Computed values

## tetragonal HfSiO4 (#141), nearest-neighbor V_O–N_O pair, charge 0, spin 1/2, about Cs symmetry, nucleus: O with 1 Si at 1.64 Å and 2 Hf at 2.11 to 2.24 Å, 1.64 Å from the atom with the most spin, mean of 2 alike
HSE06 results
remark: this charge is never the stable one
¹⁷O hyperfine coupling (A_xx + A_yy + A_zz)/3: -25.2 MHz
A_dip(¹⁷O) (A∥ = A_iso + 2A_dip): -6.88 MHz
electric quadrupole interaction constant eQV_zz/h of O-17: -2.86 MHz
EFG asymmetry parameter η: 0.86
atomic spin population (Voronoi partitioning): 0.042 electrons
N_s↑ − N_s↓ in the atom's PAW sphere: 0.003 electrons

## alpha-quartz GeO2 (P3121), interstitial H, charge 0, spin 1/2, about C1 symmetry, nucleus: O with 2 Ge at 1.73 to 1.78 Å, 1.78 Å from the atom with the most spin
DD-PBE0 on HSE06 geometries results
remark: this charge is never the stable one
¹⁷O hyperfine coupling (A_xx + A_yy + A_zz)/3: -57.4 MHz
A_dip(¹⁷O) (A∥ = A_iso + 2A_dip): -7.01 MHz
electric quadrupole interaction constant eQV_zz/h of O-17: -7.50 MHz
atomic spin population (Voronoi partitioning): 0.042 electrons

## low quartz (SiO2), nearest-neighbor N_O–B_Si pair, charge -1, spin 1/2, about C1 symmetry, nucleus: O with 1 B at 1.47 Å and 1 Si at 1.58 Å, 2.42 Å from the atom with the most spin
HSE06 results
¹⁷O hyperfine coupling (A_xx + A_yy + A_zz)/3: -22.8 MHz
A_dip(¹⁷O) (A∥ = A_iso + 2A_dip): -6.04 MHz
electric quadrupole interaction constant eQV_zz/h of O-17: -6.13 MHz
EFG asymmetry parameter η: 0.13
atomic spin population (Voronoi partitioning): 0.034 electrons
N_s↑ − N_s↓ in the atom's PAW sphere: 0.003 electrons

## bixbyite In2O3, nearest-neighbor O_i–Si_In pair, charge +2, spin 1/2, on the In site with 6 O at a mean 2.19 Å, about C1 symmetry, nucleus: O with 1 O at 1.32 Å and 1 Si at 1.87 Å, part of the defect and with the most spin
DD-PBE0 on HSE06 geometries results
¹⁷O hyperfine coupling (A_xx + A_yy + A_zz)/3: -46.3 MHz
A_dip(¹⁷O) (A∥ = A_iso + 2A_dip): -93.6 MHz
atomic spin population (Voronoi partitioning): 0.516 electrons

## diamond (C), nearest-neighbor V_C–O_C pair, charge 0, spin 1, about C3v symmetry, nucleus: O with 3 C at 1.53 Å, part of the defect, 2.73 Å from the atom with the most spin
HSE06 results
¹⁷O hyperfine coupling (A_xx + A_yy + A_zz)/3: 16.5 MHz
A_dip(¹⁷O) (A∥ = A_iso + 2A_dip): -0.37 MHz
electric quadrupole interaction constant eQV_zz/h of O-17: 13.3 MHz
EFG asymmetry parameter η: 0.00
atomic spin population (Voronoi partitioning): 0.011 electrons
N_s↑ − N_s↓ in the atom's PAW sphere: -0.003 electrons

## HfO2 (Pca21), interstitial H next to interstitial H, charge +1, spin 1/2, about C1 symmetry, nucleus: O with 4 Hf at 2.12 to 2.21 Å, 2.55 Å from the atom with the most spin
DD-PBE0 on HSE06 geometries results
remark: this charge is never the stable one; the electron may be partly the host's own
¹⁷O hyperfine coupling (A_xx + A_yy + A_zz)/3: -14.9 MHz
A_dip(¹⁷O) (A∥ = A_iso + 2A_dip): -4.16 MHz
electric quadrupole interaction constant eQV_zz/h of O-17: -1.38 MHz
atomic spin population (Voronoi partitioning): 0.039 electrons

## β-Ga2O3, nearest-neighbor H_i–C_O pair, charge 0, spin 1/2, on the O site with 3 Ga at a mean 1.91 Å, about Cs symmetry, nucleus: O with 4 Ga at 1.87 to 2.09 Å, 2.87 Å from the atom with the most spin, mean of 2 alike
HSE06 results
remark: this charge is never the stable one
¹⁷O hyperfine coupling (A_xx + A_yy + A_zz)/3: -8.78 MHz
A_dip(¹⁷O) (A∥ = A_iso + 2A_dip): -4.90 MHz
electric quadrupole interaction constant eQV_zz/h of O-17: -2.58 MHz
EFG asymmetry parameter η: 0.09
atomic spin population (Voronoi partitioning): 0.026 electrons
N_s↑ − N_s↓ in the atom's PAW sphere: 0.001 electrons

## alpha-Al2O3, point defect C_i, charge +1, spin 1/2, about C1 symmetry, nucleus: O with 4 Al at 1.86 to 2.00 Å, 2.4 Å from the atom with the most spin
PBEsol on HSE06 geometries results
remark: this charge is never the stable one
¹⁷O hyperfine coupling (A_xx + A_yy + A_zz)/3: -30.0 MHz
A_dip(¹⁷O) (A∥ = A_iso + 2A_dip): -8.35 MHz
electric quadrupole interaction constant eQV_zz/h of O-17: 2.56 MHz
atomic spin population (Voronoi partitioning): 0.055 electrons

## wurtzite ZnO (#186), point defect V_Zn, charge 0, spin 1, about Cs symmetry, nucleus: O with 3 Zn at 1.89 to 1.90 Å, 3.52 Å from the atom with the most spin
HSE06 results
¹⁷O hyperfine coupling (A_xx + A_yy + A_zz)/3: -2.67 MHz
A_dip(¹⁷O) (A∥ = A_iso + 2A_dip): -2.56 MHz
electric quadrupole interaction constant eQV_zz/h of O-17: 3.38 MHz
EFG asymmetry parameter η: 0.07
atomic spin population (Voronoi partitioning): 0.035 electrons
N_s↑ − N_s↓ in the atom's PAW sphere: 0.001 electrons

## cubic magnesium oxide MgO (#225), point defect V_Mg, charge -1, spin 1/2, about C4v symmetry, nucleus: O with 6 Mg at 2.08 to 2.15 Å, 2.93 Å from the atom with the most spin, mean of 4 alike
PBEsol on HSE06 geometries results
remark: HSE06, which gave the structure, may spread the hole too far
¹⁷O hyperfine coupling (A_xx + A_yy + A_zz)/3: -1.09 MHz
A_dip(¹⁷O) (A∥ = A_iso + 2A_dip): -5.56 MHz
electric quadrupole interaction constant eQV_zz/h of O-17: -0.64 MHz
atomic spin population (Voronoi partitioning): 0.034 electrons

## monoclinic indium gallium zinc oxide InGaZnO4 (#10), point defect Pt_Ga, Ga and Zn ordered in rows, charge 0, spin 1/2, about Cs symmetry, nucleus: O with 1 Ga at 1.83 Å, 1 Zn at 2.01 Å and 1 Pt at 2.02 Å, 2.02 Å from the atom with the most spin, mean of 2 alike
r²SCAN on HSE06 geometries results
remark: in a test radical the isotropic part was over 25% off the all-electron value
¹⁷O hyperfine coupling (A_xx + A_yy + A_zz)/3: -8.05 MHz
A_dip(¹⁷O) (A∥ = A_iso + 2A_dip): -7.96 MHz

## Si-I, nearest-neighbor O_i–N_i pair, charge 0, spin 1/2, about Cs symmetry, nucleus: O with 2 Si at 1.64 to 1.66 Å, part of the defect, 2.87 Å from the atom with the most spin
PBEsol on HSE06 geometries results
remark: this charge is never the stable one
¹⁷O hyperfine coupling (A_xx + A_yy + A_zz)/3: -13.3 MHz
A_dip(¹⁷O) (A∥ = A_iso + 2A_dip): -0.25 MHz
electric quadrupole interaction constant eQV_zz/h of O-17: -4.59 MHz
atomic spin population (Voronoi partitioning): 0.013 electrons